compound, symmetry, functional, Hill shear modulus [GPa], Hill-averaged Young's modulus [GPa], polycrystalline Poisson's ratio ν (Hill average), isotropic aggregate VP [km/s], polycrystalline transverse sound velocity [km/s], Debye temperature from elastic constants [K]
Cr₂CaO₆, No. 12, PET-OMat-S (machine-learned potential), 27.74, 68.98, 0.243, 5.301, 3.088, 411.5